Relaxed structures from a DFT study of the reaction Mo((CH3)3CN)2(N(CH3)2)2* → Mo((CH3)3CN)(N(CH3)2)2* + (CH3)3CN* on Si-terminated tetragonal MoSi2(112) precovered with 3.6 I per nm²

They can include metastable forms and reference structures, such as a clean host or a free molecule. Learned potentials proposed many of the starting structures, and made any amorphous part.

A slab (I6Mo32Si80), relaxed in rev-vdW-DF2 with the first 64 atoms held:
118
Lattice="12.8556 0 0 -0.0108 12.8556 0 0 0 27.5" pbc="T T F"
Si 0.033 0.033 6
Si 6.461 0.033 6
Si 3.244 3.247 6
Si 9.672 3.247 6
Si 0.028 6.461 6
Si 6.456 6.461 6
Si 3.239 9.675 6
Si 9.667 9.675 6
Si 4.03 0.817 6.673
Si 10.458 0.817 6.673
Si 0.814 4.031 6.673
Si 7.242 4.031 6.673
Si 4.025 7.245 6.673
Si 10.453 7.245 6.673
Si 0.808 10.459 6.673
Si 7.236 10.459 6.673
Mo 1.63 1.631 7.321
Mo 8.058 1.631 7.321
Mo 4.841 4.845 7.321
Mo 11.269 4.845 7.321
Mo 1.624 8.059 7.321
Mo 8.052 8.059 7.321
Mo 4.836 11.273 7.321
Mo 11.263 11.273 7.321
Si 5.657 2.445 7.968
Si 12.085 2.445 7.968
Si 2.44 5.659 7.968
Si 8.868 5.659 7.968
Si 5.652 8.873 7.968
Si 12.079 8.873 7.968
Si 2.435 12.087 7.968
Si 8.863 12.087 7.968
Si 0.015 0.015 8.641
Si 6.443 0.015 8.641
Si 3.226 3.229 8.641
Si 9.654 3.229 8.641
Si 0.01 6.443 8.641
Si 6.438 6.443 8.641
Si 3.221 9.657 8.641
Si 9.649 9.657 8.641
Mo 4.042 0.829 9.289
Mo 10.47 0.829 9.289
Mo 0.826 4.043 9.289
Mo 7.253 4.043 9.289
Mo 4.037 7.257 9.289
Mo 10.465 7.257 9.289
Mo 0.82 10.471 9.289
Mo 7.248 10.471 9.289
Si 1.642 1.643 9.937
Si 8.069 1.643 9.937
Si 4.853 4.857 9.937
Si 11.281 4.857 9.937
Si 1.636 8.071 9.937
Si 8.064 8.071 9.937
Si 4.847 11.285 9.937
Si 11.275 11.285 9.937
Si 5.639 2.427 10.609
Si 12.066 2.427 10.609
Si 2.422 5.641 10.609
Si 8.85 5.641 10.609
Si 5.633 8.855 10.609
Si 12.061 8.855 10.609
Si 2.417 12.069 10.609
Si 8.845 12.069 10.609
Mo 6.448 0.012 11.247
Mo 0.019 0.012 11.251
Mo 3.227 3.237 11.254
Mo 9.66 3.226 11.254
Mo 0.011 6.46 11.273
Mo 6.436 6.453 11.255
Mo 3.223 9.658 11.257
Mo 9.671 9.655 11.257
Si 4.033 0.817 11.847
Si 4.012 7.251 11.85
Si 7.233 10.446 11.847
Si 0.787 10.465 11.825
Si 10.458 0.805 11.852
Si 0.812 4.027 11.857
Si 7.235 4.015 11.851
Si 10.438 7.254 11.86
Si 4.861 4.827 12.726
Si 11.269 4.819 12.723
Si 4.839 11.284 12.737
Si 1.639 1.634 12.753
Si 8.068 1.632 12.763
Si 8.07 8.043 12.762
Si 1.629 8.059 12.752
Si 11.27 11.28 12.801
Mo 5.63 2.41 13.128
Mo 12.06 2.412 13.136
Mo 8.831 5.601 13.116
Mo 2.42 12.08 13.119
Mo 2.407 5.616 13.175
Mo 5.615 8.831 13.185
Mo 8.829 12.059 13.151
Mo 12.043 8.84 13.267
Si 0.04 0.039 13.849
Si 6.46 0.041 13.842
Si 3.277 3.212 13.848
Si 0.055 6.393 13.848
Si 3.281 9.648 13.85
Si 9.656 9.632 13.845
Si 9.691 3.236 13.858
Si 6.522 6.412 13.855
Si 4.132 7.004 14.311
Si 0.984 10.404 14.271
Si 7.251 10.39 14.316
Si 4.044 0.711 14.45
Si 10.44 0.766 14.438
Si 7.254 3.899 14.446
Si 10.55 6.877 14.438
Si 0.878 3.821 14.474
I 12.66 9.395 16.238
I 4.007 0.547 16.947
I 10.374 0.637 16.937
I 7.081 3.853 16.94
I 10.218 6.767 16.926
I 0.89 3.882 16.971
